First-principles data

r²SCAN predicts that the Sr-Sc-Pt-Sn compound Sr2ScPt4Sn3 (P-4m2, no. 115) has a formation energy per atom of -0.94 eV per atom.